First-principles data

Fe₂PtAu (space group P4/mmm, no. 123), (1 1 0) surface, 5.7 Å film | DFT (PBEsol) | surface energy per unit area 2.06 J/m²
ThPd₂Ge₂ (space group I4/mmm, no. 139), (1 0 0) surface, 4.3 Å film | DFT (PBEsol) | surface energy per unit area 1.46 J/m²
SrCuGe (space group I4₁md, no. 109), (1 1 0) surface, 12.1 Å film | HSE06 hybrid DFT (remark: doubtful: it includes the strain energy of another functional's geometry) | surface energy per unit area 0.83 J/m²
MgSc₅Se₆ (space group C2/m, no. 12), (0 1 0) surface, 5.7 Å film | HSE06 hybrid DFT (remark: doubtful: it includes the strain energy of another functional's geometry) | surface energy per unit area 0.89 J/m²
In₂AlAsSb₂ (space group I4̄m2, no. 119), (1 0 0) surface, 4.4 Å film | r2SCAN meta-GGA | surface energy per unit area 0.45 J/m²
CsYMnBr₆ (space group P312, no. 149), (112̄0) surface, 14.0 Å film | r2SCAN+rVV10 | surface energy per unit area 0.24 J/m²
cuprite (Cu₂O), (3 1 1) surface, 5.1 Å film | vdW-DF (remark: doubtful: it includes the strain energy of another functional's geometry) | surface energy per unit area 0.74 J/m²
CoPSe (space group P21/c), (100) surface, 5.5 Å film | r2SCAN+rVV10 | surface energy per unit area 0.85 J/m²
Fe₃Al (space group I4/mmm, no. 139), (1 0 0) surface, 8.0 Å film | DFT (PBEsol) | surface energy per unit area 2.53 J/m²
Mg₃RhPt₂In₃ (space group P6̄2m, no. 189), (101̄0) surface, 6.7 Å film | HSE12 (remark: doubtful: it includes the strain energy of another functional's geometry) | surface energy per unit area 1.21 J/m²
MgLu₂TiO₆ (space group R3̄, no. 148), (112̄0) surface, 5.4 Å film | r2SCAN+rVV10 | surface energy per unit area 1.41 J/m²
Ba₂IrPdIn₄ (space group Amm2, no. 38), (0 1 0) surface, 9.0 Å film | r2SCAN meta-GGA | surface energy per unit area 0.86 J/m²
Ag₂CuIn₄ (space group C2/m, no. 12), (0 0 1) surface, 5.4 Å film | PET-MAD-S 1.6 (machine-learned potential) | surface energy per unit area 0.71 J/m²
HfTi2N2 (space group Immm), (100) surface, 4.6 Å film | HSE06 hybrid DFT (remark: doubtful: it includes the strain energy of another functional's geometry) | surface energy per unit area 2.98 J/m²
Ta₄W₂Mo₃ (space group P3̄m1, no. 164), (101̄0) surface, 7.8 Å film | HSE06 hybrid DFT (remark: doubtful: it includes the strain energy of another functional's geometry) | surface energy per unit area 3.50 J/m²
HfMn₂ (space group P6₃/mmc, no. 194), (101̄0) surface, 8.4 Å film | SevenNet-0 (machine-learned potential) | surface energy per unit area 2.08 J/m²
SrCuBi (space group P6₃/mmc, no. 194), (112̄0) surface, 6.9 Å film | DFT (PBEsol) | surface energy per unit area 0.82 J/m²
PbAl₂ZrO₆ (space group P3̄m1, no. 164), (112̄0) surface, 5.2 Å film | DFT (PBEsol) | surface energy per unit area 0.70 J/m²
YNi2Sb2 (space group P4/nmm), (100) surface, 8.7 Å film | r2SCAN+rVV10 | surface energy per unit area 0.98 J/m²
PtAg (space group P4/nmm, no. 129), (1 1 0) surface, 7.9 Å film | r2SCAN+SOC (remark: doubtful: it includes the strain energy of another functional's geometry) | surface energy per unit area 1.51 J/m²
Y3Fe4Ga4 (space group I-43m), (001) surface, 3.6 Å film | HSE06 hybrid DFT (remark: doubtful: it includes the strain energy of another functional's geometry) | surface energy per unit area 1.25 J/m²
ZrGeO4 (space group I41/amd), (110) surface, 9.5 Å film | DFT (PBEsol) | surface energy per unit area 1.14 J/m²
PbSnTe₂ (space group R3̄m, no. 166), (112̄0) surface, 4.5 Å film | r2SCAN meta-GGA | surface energy per unit area 0.19 J/m²
tetragonal YC₂ (space group I4/mmm, no. 139), (0 0 1) surface, 15.4 Å film | DFT-LDA (remark: doubtful: it includes the strain energy of another functional's geometry) | surface energy per unit area 1.35 J/m²
CdGa₂SnO₆ (space group C2/c, no. 15), (0 0 1) surface, 11.1 Å film | HSE06 hybrid DFT | surface energy per unit area 1.10 J/m²
BaCuAs (space group I4₁md, no. 109), (1 1 0) surface, 6.2 Å film | MACE-MPA-0 (machine-learned potential) | surface energy per unit area 0.54 J/m²
Bi (space group P6₃/mmc, no. 194), (112̄0) surface, 10.7 Å film | HSE06 hybrid DFT (remark: doubtful: it includes the strain energy of another functional's geometry) | surface energy per unit area 0.17 J/m²; vs experimental value: Bi (phase not stated): mean surface energy = 0.5 J/m² (513 K)
LaPd₄In₂ (space group I4/mmm, no. 139), (1 0 1) surface, 13.1 Å film | optB86b-vdW (remark: doubtful: it includes the strain energy of another functional's geometry) | surface energy per unit area 1.24 J/m²
HfGa₂ (space group Cmmm, no. 65), (0 1 0) surface, 12.7 Å film | r2SCAN meta-GGA | surface energy per unit area 1.43 J/m²
Hf₂Se (space group P6₃/mmc, no. 194), (0001) surface, 12.2 Å film | PET-OMat-S (machine-learned potential) | surface energy per unit area 2.34 J/m²
RhCoNiAl₃ (space group P3m1, no. 156), (112̄0) surface, 6.1 Å film | DFT (PBEsol) | surface energy per unit area 1.94 J/m²
Sr₂NiH₅ (space group I4mm, no. 107), (1 0 0) surface, 5.2 Å film | SOGGA (remark: doubtful: it includes the strain energy of another functional's geometry) | surface energy per unit area 0.74 J/m²